Computed values

| Formula | Theory | Valence offset (film less substrate) [eV] | Conduction offset (film less substrate) [eV] |
|---|---|---|---|
| trigonal La₂O₃(0001)/cubic AlP(110) heterojunction, lattice match 3 | r2SCAN+rVV10 with HSE06 band edges | -1.90 | 1.10 |